Relaxed structures from a DFT study of these cases:
- C on O's site with added H near the interface of amorphous HfO2 on amorphous InGaZnO4
- C on O's site near the interface of amorphous HfO2 on amorphous InGaZnO4

They can include metastable forms and reference structures, such as a clean host or a free molecule. Learned potentials proposed many of the starting structures, and made any amorphous part.

A periodic cell (CGa20HHf40In20O159Zn20, charge +5), relaxed in r2SCAN:
261
Lattice="11 0 0 0 11 0 0 0 26.3517" pbc="T T T"
O 7.903 1.114 0.071
O 6.092 8.45 0.172
In 1.83 9.36 0.326
O 5.268 0.111 0.433
O 4.534 5.692 0.423
Ga 0.946 4.507 0.763
O 10.412 5.675 0.829
O 3.49 8.23 0.798
In 9.483 2.302 0.89
Zn 5.302 2.059 1.002
O 0.333 8.014 1.243
O 7.682 9.86 1.572
In 1.906 1.186 1.723
O 7.229 5.5 1.746
Zn 7.02 7.563 1.652
In 4.924 9.607 1.83
In 9.741 9.6 1.921
O 0.759 10.413 1.895
Zn 7.334 0.657 2.136
O 3.701 2.237 2.14
O 0.964 3.07 2.075
O 1.914 5.624 2.067
Ga 9.076 5.619 2.185
In 3.885 6.475 2.227
O 6.705 2.474 2.343
O 8.819 7.522 2.348
O 9.31 3.79 2.613
O 3.248 10.64 2.608
O 9.275 1.035 2.737
Ga 0.772 6.971 2.713
Zn 2.867 3.772 2.932
Zn 6.291 4.229 2.946
O 5.425 7.804 2.877
O 4.543 4.743 3.442
O 5.858 10.923 3.417
Ga 1.79 9.977 3.571
Zn 4.275 1.081 3.669
O 10.477 6.059 3.722
O 1.759 8.126 3.735
In 0.091 3.959 3.842
Zn 8.267 2.555 3.861
O 10.094 9.391 4.042
O 1.187 0.749 4.135
In 9.049 7.666 4.579
In 10.181 0.415 4.673
O 1.955 4.08 4.676
O 7.638 6.097 4.755
O 3.728 6.701 4.811
In 5.775 7.281 4.906
Ga 6.836 10.435 4.864
O 6.87 3.34 5.043
O 10.081 2.738 5.192
O 7.279 8.727 5.178
O 2.833 9.923 5.236
O 8.193 0.657 5.371
O 3.824 2.039 5.373
In 3.75 4.649 5.517
Ga 2.78 8.098 5.49
In 2.11 0.763 6.042
Zn 5.604 2.163 6.018
Ga 7.244 4.837 6.035
O 5.881 0.142 6.295
O 5.555 5.53 6.454
O 4.621 8.407 6.645
O 0.067 10.671 6.605
O 1.636 7.571 6.825
Ga 10.558 3.154 6.913
O 9.566 7.666 7.046
Zn 0.246 8.827 6.993
Ga 7.807 0.915 7.19
Ga 4.651 10.149 7.221
O 0.97 1.996 7.396
O 0.068 4.854 7.438
O 8.283 4.862 7.559
O 3.197 4.463 7.695
Zn 1.793 5.885 7.701
O 6.586 2.223 7.752
Zn 5.118 6.918 7.763
O 3.039 10.888 7.792
O 9.263 2.189 7.881
Ga 9.716 5.992 7.917
O 8.569 10.624 8.259
Zn 2.312 2.813 8.418
In 10.544 0.538 8.521
In 8.457 8.579 8.659
O 6.552 7.774 8.938
O 5.574 10.542 8.87
In 7.879 3.381 9.107
Zn 5.529 1.425 9.282
O 0.531 9.661 9.318
Ga 4.331 4.407 9.351
O 4.35 6.324 9.419
Ga 2.39 10.15 9.358
O 3.977 2.524 9.48
O 1.636 6.342 9.618
O 9.572 6.68 9.636
O 6.159 4.447 9.802
O 3.604 8.827 9.821
Ga 5.46 9.074 9.866
O 1.157 3.146 10.037
O 10.172 1.22 10.549
O 7.06 1.74 10.485
O 2.372 0.433 10.636
Ga 1.391 4.853 10.59
Ga 2.969 7.246 10.597
O 8.912 9.213 10.624
In 6.153 6.358 10.666
O 8.851 4.044 10.926
Ga 10.798 8.79 10.965
O 3.257 4.462 11.076
In 8.434 0.304 11.271
In 2.692 2.392 11.346
Ga 9.529 5.83 11.346
Zn 0.711 0.368 11.523
O 6.118 8.537 11.46
O 1.551 8.187 11.58
H 5.235 0.217 11.814
Zn 7.047 3.12 11.931
O 0.217 5.011 11.977
O 7.792 6.342 11.99
O 4.203 6.668 12.026
In 10.21 2.888 12.146
O 10.133 7.476 12.417
O 10.629 10.089 12.351
C 4.36 0.176 12.477
In 8.073 8.431 12.584
O 5.775 4.211 12.827
O 3.926 10.059 12.814
O 3.882 1.292 12.865
O 1.035 1.771 12.868
O 8.398 1.922 12.891
Ga 3.973 4.917 12.853
Zn 4.977 8.168 13.028
O 7.747 10.423 13.048
Ga 0.87 7.698 13.245
O 2.616 3.672 13.474
Zn 6.822 5.766 13.664
O 10.035 4.036 13.941
O 1.97 6.411 13.909
O 6.682 7.707 14.109
Zn 10.844 10.461 14.168
Hf 0.903 4.696 14.325
Hf 7.895 0.844 14.611
Hf 2.389 1.782 14.641
O 1.097 8.943 14.644
Zn 2.888 9.701 14.563
O 4.493 5.339 14.665
O 4.157 8.272 14.827
O 7.273 4.769 15.214
O 3.608 0.271 15.333
O 6.159 1.839 15.25
O 9.497 10.973 15.387
Hf 5.468 3.712 15.532
O 1.06 0.308 15.621
O 0.942 2.856 15.572
O 10.577 5.853 15.583
O 6.65 10.358 15.635
O 8.951 2.375 15.745
Hf 9.12 4.367 15.838
Hf 3.394 6.638 15.779
O 3.582 2.844 15.948
Hf 6.039 8.437 15.995
O 2.001 5.18 16.111
Hf 5.2 0.391 16.586
Hf 10.523 1.437 16.692
Hf 0.94 9.569 16.886
O 5.063 6.791 16.959
O 7.576 7.721 16.955
O 2.179 7.776 17.062
O 10.542 8.087 17.255
Hf 2.045 3.477 17.441
O 5.712 4.094 17.407
Hf 0.507 6.264 17.38
O 4.884 9.511 17.427
O 10.921 4.132 17.47
O 8.424 4.783 17.722
O 10.456 10.605 17.829
Hf 6.809 5.953 18.102
O 2.292 10.311 18.127
O 5.772 1.248 18.242
O 1.083 1.83 18.176
O 9.397 1.96 18.328
Hf 8.847 8.72 18.296
O 3.406 2.552 18.604
O 2.095 5.267 18.585
O 7.902 10.435 18.803
Hf 3.413 8.657 18.959
Hf 9.872 3.812 19.227
O 10.572 6.075 19.238
Hf 5.236 3.223 19.276
O 7.983 7.185 19.317
Hf 2.57 0.927 19.626
O 5.764 5.335 19.646
Hf 9.677 0.463 19.669
O 1.628 7.951 19.71
O 9.893 8.898 20.033
Hf 6.496 0.483 20.097
O 6.955 2.554 20.236
O 8.572 4.777 20.372
Hf 1.388 5.878 20.385
O 4.328 7.657 20.441
O 3.385 10.101 20.358
O 0.591 0.137 20.482
O 4.654 1.407 20.503
O 0.478 4.089 20.639
O 9.794 2.275 20.745
O 4.191 3.918 20.858
Hf 9.236 6.646 20.906
O 8.27 0.305 21.151
Hf 0.605 9.152 21.154
O 2.268 2.02 21.334
O 6.106 9.997 21.512
Hf 4.702 5.825 21.551
O 0.144 7.043 21.746
Hf 7.656 3.67 21.848
Hf 0.416 2.366 21.92
O 2.588 6.052 21.968
O 8.052 7.861 21.955
O 6.536 5.308 22.238
Hf 4.241 9.296 22.213
Hf 4.15 2.432 22.348
O 2.15 8.786 22.477
Hf 7.991 9.805 22.522
O 10.169 9.586 22.652
O 4.037 0.256 22.84
O 8.943 5.483 22.766
O 6.206 2.532 22.878
O 5.095 7.474 23.014
O 4.174 4.389 23.222
O 8.773 2.926 23.375
O 0.608 0.923 23.465
O 0.475 3.528 23.539
Hf 1.627 7.064 23.48
Hf 7.309 6.757 23.571
O 8.592 0.09 24.117
O 7.249 8.783 24.178
O 3.304 2.202 24.323
Hf 9.729 4.521 24.448
O 6.177 0.363 24.529
O 3.993 9.299 24.538
Hf 10.485 10.51 24.491
Hf 7.305 2.084 24.635
O 0.171 6.122 24.569
O 3.012 6.416 24.74
Hf 4.172 0.28 24.862
O 5.963 5.923 24.867
O 0.727 8.708 24.943
Hf 1.234 2.183 25.002
Hf 4.034 4.384 25.171
O 8.64 6.411 25.163
Hf 4.654 7.484 25.33
O 5.622 3.104 25.715
O 8.264 3.7 25.717
Hf 7.307 10.099 25.829
Hf 10.272 7.358 25.906
O 10.855 0.92 25.984
O 10.808 3.429 25.977
O 2.293 3.796 26.042
O 9.383 9.293 25.98
O 2.409 0.418 26.07
Zn 6.788 4.875 26.319

A periodic cell (CGa20HHf40In20O159Zn20, charge +7), relaxed in r2SCAN:
261
Lattice="11 0 0 0 11 0 0 0 26.3517" pbc="T T T"
O 7.845 1.006 0.06
O 6.008 8.413 0.086
In 1.661 9.332 0.249
O 4.363 5.676 0.445
O 5.132 0.114 0.478
Ga 0.823 4.359 0.727
O 3.381 8.278 0.665
O 10.292 5.58 0.813
In 9.449 2.167 0.896
Zn 5.163 2.041 1.014
O 0.169 7.948 1.177
O 7.59 9.764 1.544
Zn 6.953 7.542 1.557
O 7.12 5.463 1.731
In 4.774 9.61 1.814
In 1.852 1.063 1.915
In 9.656 9.555 1.894
O 0.713 10.293 1.891
O 0.786 2.896 2.028
O 1.774 5.419 1.992
Zn 7.196 0.585 2.064
In 3.582 6.612 2.125
O 3.624 2.196 2.244
Ga 8.962 5.529 2.173
O 6.584 2.441 2.342
O 8.709 7.459 2.389
O 9.192 3.691 2.612
Ga 0.643 6.827 2.576
O 9.191 0.887 2.668
O 5.279 7.782 2.716
Zn 2.836 3.81 2.877
Zn 6.091 4.214 2.876
O 3.173 10.496 2.852
O 2.018 7.809 3.284
O 4.434 4.943 3.497
O 5.799 10.898 3.452
Ga 1.617 9.643 3.579
Zn 4.197 1.004 3.74
O 10.396 5.957 3.657
Zn 8.1 2.486 3.782
In 0.032 3.876 3.77
O 10.331 9.297 3.981
O 1.187 0.676 4.093
In 10.162 0.416 4.56
O 1.91 4.042 4.619
In 5.82 7.288 4.6
In 9.083 7.613 4.555
O 7.488 6.06 4.772
Ga 6.792 10.443 4.893
O 6.757 3.28 5.01
O 7.267 8.721 5.05
O 10.121 2.716 5.207
O 8.162 0.701 5.265
O 3.927 6.813 5.31
O 2.155 9.547 5.443
O 3.728 1.83 5.474
In 3.602 4.757 5.509
In 1.992 0.687 6.049
Zn 5.492 2.175 6.032
Ga 7.203 4.743 6.002
Ga 3.069 8.147 6.181
O 5.955 0.169 6.417
O 9.92 7.561 6.501
O 10.97 10.778 6.479
Zn 0.367 8.858 6.622
Ga 10.633 3.217 6.884
O 5.57 5.116 6.874
O 4.731 8.656 6.916
Ga 7.798 1.056 7.07
O 8.428 4.88 7.369
O 1.003 2.034 7.521
Zn 5.666 7.082 7.518
O 1.835 7.712 7.46
O 3.103 4.614 7.59
O 0.081 4.874 7.6
Ga 4.77 10.352 7.562
O 6.568 2.321 7.723
Ga 9.709 6.193 7.66
O 9.303 2.226 7.815
O 3.035 10.931 7.914
Zn 1.693 5.915 8.072
O 8.455 10.726 8.16
Zn 2.414 2.959 8.331
In 10.445 0.462 8.373
O 7.295 7.338 8.54
Ga 4.82 4.556 8.586
In 7.945 3.494 8.927
O 0.492 9.652 8.938
O 4.676 6.415 9.107
In 7.426 9.279 9.14
O 4.184 2.834 9.226
O 5.66 10.519 9.171
Ga 2.254 9.971 9.282
Zn 5.705 1.491 9.428
O 10.124 6.837 9.438
O 6.319 4.501 9.829
O 2.08 6.199 10.127
Ga 10.556 8.549 10.053
O 3.54 9.005 10.12
O 1.595 3.249 10.243
Zn 10.771 2.794 10.267
Ga 3.587 7.203 10.345
O 10.332 1 10.44
O 7.378 1.938 10.367
O 9.357 4.022 10.409
In 6.503 6.536 10.396
O 9.05 9.408 10.671
O 2.117 0.301 10.758
Ga 9.731 5.721 10.928
O 6.397 8.721 10.978
In 3.373 2.23 11.116
H 1.197 7.274 11.073
Ga 4.955 10.029 11.092
O 4.94 0.924 11.307
Ga 1.744 4.799 11.257
In 8.553 0.52 11.365
O 0.814 8.138 11.351
O 8.227 6.486 11.615
Zn 6.807 3.075 11.793
O 4.671 6.718 11.81
C 1.687 0.28 11.989
O 0.181 5.374 12.022
O 3.183 4.081 12.202
In 8.187 8.496 12.46
O 0.932 10.431 12.486
O 2.097 1.31 12.691
O 4.28 9.512 12.742
Ga 4.495 5.197 12.817
O 8.15 1.956 12.947
O 6.134 4.392 12.921
O 7.582 10.486 12.959
Ga 0.927 8.595 13.23
Zn 5.326 8.072 13.4
In 9.72 3.021 13.517
O 1.762 6.862 13.578
O 10.093 8.463 13.563
Zn 7.473 5.744 13.703
O 0.701 3.502 13.899
O 9.306 4.995 13.878
O 7.043 7.591 13.889
Hf 0.343 5.535 14.221
Zn 3.713 10.016 14.451
Hf 7.025 0.673 14.575
O 4.283 5.649 14.592
Hf 2.069 2.1 14.76
O 1.901 8.973 14.839
Zn 9.69 9.77 14.817
O 5.918 2.266 14.95
Hf 2.938 7.137 15.328
O 3.221 0.576 15.353
O 4.586 8.338 15.357
O 0.192 10.889 15.365
O 9.173 2.769 15.536
O 8.576 0.091 15.642
Hf 5.288 4.037 15.553
O 7.052 5.042 15.56
O 3.239 3.296 15.725
O 10.256 6.164 15.844
O 5.765 10.623 15.752
O 1.68 5.577 15.859
Hf 8.931 4.665 16.184
O 0.895 2.138 16.301
Hf 10.051 1.236 16.595
Hf 1.07 9.714 16.787
O 7.569 7.579 16.939
Hf 6.036 8.837 16.908
Hf 4.319 0.588 17.139
O 2.276 7.859 17.16
O 10.637 8.285 17.188
O 5.353 4.282 17.488
O 10.836 4.27 17.457
Hf 0.553 6.427 17.5
Hf 1.824 3.447 17.642
O 5.071 7.389 17.944
O 2.449 10.688 17.901
O 10.602 10.744 17.889
O 8.219 4.625 17.987
O 5.858 1.412 18.067
O 3.404 2.195 18.236
O 9.266 1.901 18.323
Hf 6.624 5.962 18.279
Hf 8.869 8.479 18.348
O 7.445 9.885 18.315
O 4.849 9.959 18.293
O 2.034 5.253 18.607
O 0.967 2.331 19.032
Hf 3.459 8.426 19.066
O 10.47 6.141 19.244
Hf 5.186 3.135 19.257
Hf 9.884 3.695 19.263
O 7.959 7.061 19.423
O 1.531 7.831 19.637
Hf 9.8 0.408 19.712
Hf 6.306 0.219 19.802
Hf 2.466 0.902 19.818
O 5.746 5.196 19.835
O 9.919 9.15 19.927
O 6.783 2.389 20.258
O 4.488 1.215 20.354
O 8.58 4.601 20.468
Hf 1.315 5.844 20.458
O 2.944 9.916 20.451
O 0.593 0.153 20.621
O 4.175 7.527 20.633
O 8.108 0.029 20.736
O 9.705 2.162 20.809
O 4.067 3.752 20.823
O 0.269 4.194 20.833
Hf 9.196 6.445 21.029
Hf 0.685 9.118 21.124
O 5.956 9.881 21.395
O 2.233 2.018 21.5
Hf 4.62 5.646 21.662
O 0.084 7.047 21.74
Hf 7.541 3.497 21.821
O 7.998 7.763 21.93
Hf 0.351 2.357 21.971
O 2.486 5.927 22.033
O 6.485 5.165 22.316
Hf 4.137 9.199 22.275
Hf 4.104 2.311 22.396
Hf 7.902 9.72 22.385
O 10.084 9.576 22.539
O 2.069 8.677 22.559
O 3.987 0.184 22.83
O 6.13 2.398 22.911
O 8.892 5.471 22.85
O 5.043 7.366 23.07
O 4.112 4.271 23.237
O 8.69 2.851 23.36
O 0.535 0.862 23.465
Hf 1.504 6.971 23.526
O 0.398 3.459 23.604
Hf 7.206 6.692 23.59
O 8.469 0.059 23.981
O 7.191 8.749 24.081
O 3.246 2.093 24.335
Hf 10.349 10.441 24.399
Hf 9.646 4.405 24.462
O 3.918 9.235 24.482
O 6.073 0.291 24.58
Hf 7.236 1.994 24.647
O 0.044 6.03 24.586
O 2.911 6.325 24.737
Hf 4.084 0.208 24.887
O 5.854 5.836 24.902
O 0.588 8.623 24.885
Hf 1.173 2.038 25.051
Hf 3.949 4.331 25.212
O 8.472 6.342 25.226
Hf 4.551 7.416 25.315
O 5.534 3.064 25.744
O 8.191 3.591 25.721
Hf 7.241 10.004 25.775
Hf 10.127 7.282 25.875
O 9.263 9.234 25.907
O 10.762 0.764 25.95
O 10.712 3.29 25.971
O 2.217 3.683 26.041
O 2.344 0.376 26.134
Zn 6.763 4.809 26.295

A periodic cell (CGa20HHf40In20O159Zn20, charge +7), relaxed in r2SCAN:
261
Lattice="11 0 0 0 11 0 0 0 26.3517" pbc="T T T"
O 7.848 1.017 0.066
O 5.989 8.43 0.097
In 1.64 9.337 0.25
O 4.351 5.68 0.442
O 5.122 0.128 0.477
Ga 0.792 4.362 0.725
O 3.36 8.281 0.658
O 10.265 5.577 0.81
In 9.467 2.163 0.903
Zn 5.115 2.058 0.986
O 0.154 7.935 1.183
O 7.598 9.772 1.545
Zn 6.925 7.544 1.566
O 7.101 5.471 1.713
In 4.752 9.605 1.794
In 1.809 1.075 1.894
In 9.643 9.504 1.905
O 0.679 10.292 1.896
Zn 7.171 0.599 2.022
O 0.701 2.889 2.021
O 1.756 5.424 1.984
In 3.562 6.619 2.114
O 3.568 2.229 2.203
Ga 8.942 5.538 2.176
O 6.499 2.43 2.357
O 8.682 7.455 2.4
O 9.149 3.709 2.628
Ga 0.629 6.823 2.596
O 9.137 0.956 2.722
O 5.254 7.782 2.73
Zn 6.066 4.227 2.833
O 3.157 10.533 2.806
Zn 2.786 3.833 2.858
O 2.004 7.821 3.282
O 5.77 10.894 3.404
O 4.418 4.932 3.492
Ga 1.635 9.664 3.566
Zn 4.207 1.058 3.675
Zn 8.047 2.477 3.746
O 10.38 5.953 3.669
In 10.96 3.84 3.805
O 10.281 9.286 3.991
O 1.168 0.682 4.083
In 10.142 0.403 4.568
O 1.852 4.035 4.597
In 5.774 7.189 4.603
In 9.055 7.593 4.579
O 7.49 6.02 4.763
Ga 6.742 10.362 4.812
O 6.783 3.268 5.015
O 7.204 8.654 5.047
O 8.134 0.564 5.299
O 10.083 2.703 5.319
O 3.873 6.746 5.301
O 3.758 1.913 5.414
O 2.248 9.585 5.397
In 3.58 4.674 5.491
In 2.06 0.679 6.008
Zn 5.513 2.191 6.01
Ga 7.237 4.723 6.021
Ga 3.06 8.127 6.14
O 5.869 0.093 6.369
O 0.001 10.737 6.445
O 9.859 7.578 6.548
Zn 0.342 8.832 6.655
Ga 10.745 3.265 6.923
O 5.614 5.111 6.903
O 4.73 8.588 6.887
Ga 7.561 0.76 7.05
O 1.125 2.018 7.421
O 8.478 4.848 7.379
O 1.811 7.734 7.416
O 3.13 4.58 7.558
O 0.123 4.943 7.593
Zn 5.677 7.067 7.567
Ga 4.751 10.245 7.609
O 6.678 2.252 7.681
Ga 9.71 6.215 7.728
O 3.054 10.915 7.935
Zn 1.748 5.928 8.033
O 8.505 10.762 8.227
In 10.487 0.46 8.29
O 9.721 2.438 8.294
Zn 2.45 2.941 8.365
Ga 4.802 4.604 8.608
O 7.324 7.286 8.574
In 7.955 3.489 8.923
O 0.48 9.709 8.994
O 5.799 10.486 9.1
O 4.222 2.843 9.231
O 4.656 6.443 9.164
In 7.556 9.202 9.188
Ga 2.255 9.985 9.34
Zn 5.701 1.462 9.399
O 10.126 6.84 9.523
O 6.331 4.497 9.835
Zn 10.694 2.883 10.034
O 2.14 6.032 9.976
O 3.64 9.017 10.008
O 1.547 3.183 10.248
Ga 10.745 8.495 10.22
O 7.364 1.935 10.336
In 6.434 6.545 10.445
Ga 3.424 7.233 10.395
O 10.254 0.986 10.561
O 9.238 3.982 10.624
O 9.135 9.389 10.729
O 2.127 0.363 10.774
Ga 9.695 5.713 10.997
O 6.44 8.73 10.996
H 10.856 0.401 11.054
In 3.427 2.253 11.129
Ga 4.975 9.992 11.076
O 4.951 0.872 11.219
Ga 1.699 4.794 11.208
O 1.191 8.304 11.294
In 8.35 0.476 11.389
Zn 6.869 3.192 11.721
O 8.174 6.481 11.651
O 4.589 6.759 11.831
C 1.708 0.367 12.018
O 0.181 5.384 12.043
O 3.157 4.093 12.168
O 0.768 10.679 12.446
In 8.211 8.473 12.497
O 4.261 9.506 12.717
O 2.299 1.268 12.757
Ga 4.448 5.215 12.815
O 8.09 1.951 12.939
O 6.106 4.43 12.888
O 7.507 10.45 12.998
Ga 1.01 8.492 13.105
In 9.685 3.028 13.443
Zn 5.323 8.088 13.405
O 10.16 8.467 13.485
O 1.792 6.771 13.601
Zn 7.451 5.748 13.709
O 0.682 3.426 13.882
O 9.303 4.992 13.874
O 7.032 7.601 13.92
Hf 0.368 5.469 14.226
Zn 3.678 10.004 14.422
Hf 7.044 0.682 14.605
O 4.279 5.634 14.605
Zn 9.843 9.835 14.697
Hf 2.043 2.044 14.797
O 1.893 8.949 14.76
O 5.906 2.255 14.974
Hf 2.94 7.119 15.325
O 0.284 10.962 15.341
O 3.216 0.53 15.395
O 4.576 8.347 15.355
O 9.164 2.762 15.5
O 7.045 5.02 15.55
O 8.651 0.066 15.581
Hf 5.272 4.025 15.559
O 3.228 3.26 15.722
O 10.269 6.147 15.829
O 5.796 10.625 15.781
O 1.696 5.544 15.891
Hf 8.928 4.654 16.166
O 0.883 2.166 16.347
Hf 10.054 1.247 16.579
Hf 1.091 9.725 16.767
O 7.566 7.557 16.941
Hf 6.043 8.826 16.899
Hf 4.338 0.579 17.149
O 2.27 7.874 17.142
O 10.648 8.297 17.159
O 5.338 4.285 17.492
O 10.83 4.279 17.47
Hf 0.548 6.432 17.487
Hf 1.835 3.465 17.649
O 5.065 7.39 17.94
O 2.463 10.662 17.922
O 10.626 10.752 17.863
O 8.212 4.62 17.974
O 5.873 1.419 18.074
O 3.408 2.19 18.237
O 9.264 1.897 18.306
Hf 6.624 5.962 18.278
Hf 8.881 8.47 18.33
O 7.47 9.883 18.298
O 4.874 9.959 18.307
O 2.03 5.272 18.616
O 0.981 2.351 19.052
Hf 3.458 8.439 19.06
O 10.461 6.178 19.234
Hf 5.187 3.137 19.261
Hf 9.872 3.691 19.253
O 7.951 7.069 19.423
O 1.534 7.847 19.638
Hf 9.802 0.4 19.692
Hf 6.31 0.221 19.801
Hf 2.468 0.911 19.817
O 5.742 5.199 19.837
O 9.926 9.161 19.909
O 6.785 2.395 20.265
O 4.492 1.221 20.356
O 8.569 4.607 20.455
Hf 1.301 5.859 20.452
O 2.949 9.924 20.462
O 0.592 0.159 20.611
O 4.174 7.539 20.63
O 8.113 0.026 20.73
O 9.704 2.157 20.791
O 4.062 3.755 20.822
O 0.247 4.213 20.83
Hf 9.19 6.449 21.017
Hf 0.686 9.127 21.117
O 5.957 9.888 21.399
O 2.232 2.018 21.508
Hf 4.609 5.654 21.654
O 0.074 7.061 21.738
Hf 7.536 3.512 21.82
O 8 7.771 21.93
Hf 0.347 2.366 21.953
O 2.477 5.936 22.025
O 6.471 5.174 22.315
Hf 4.132 9.209 22.269
Hf 4.101 2.32 22.397
Hf 7.898 9.726 22.383
O 10.078 9.586 22.535
O 2.062 8.685 22.562
O 3.987 0.195 22.831
O 8.878 5.465 22.836
O 6.127 2.411 22.915
O 5.032 7.374 23.066
O 4.101 4.28 23.235
O 8.691 2.847 23.349
O 0.52 0.869 23.458
Hf 1.495 6.978 23.518
O 0.396 3.465 23.591
Hf 7.197 6.699 23.581
O 8.463 0.062 23.988
O 7.177 8.755 24.081
O 3.238 2.103 24.34
Hf 9.638 4.406 24.447
Hf 10.346 10.443 24.393
O 3.914 9.243 24.479
O 6.071 0.297 24.584
Hf 7.238 1.999 24.64
O 0.038 6.03 24.58
O 2.903 6.333 24.733
Hf 4.078 0.214 24.885
O 5.846 5.853 24.9
O 0.58 8.624 24.884
Hf 1.164 2.047 25.036
Hf 3.928 4.338 25.209
O 8.465 6.347 25.21
Hf 4.542 7.424 25.305
O 5.523 3.08 25.735
O 8.18 3.599 25.705
Hf 7.241 10.006 25.771
Hf 10.118 7.279 25.868
O 9.257 9.229 25.9
O 10.76 0.768 25.952
O 10.697 3.293 25.953
O 2.198 3.689 26.048
O 2.33 0.373 26.126
Zn 6.755 4.814 26.276
